DFT results

Calculations on Na2CrSe2 (C2/m) with DFT (r2SCAN) yield a magnetic moment per atom of 0.00 μB/atom.